According to DFT-PBEsol, a (110) film of TiNbRu2 (about 9 Å thick, with Pt for the outermost Ru) (remark: doubtful) has a N(E) within ~0.2 eV of EF of 0.843 states/eV per atom.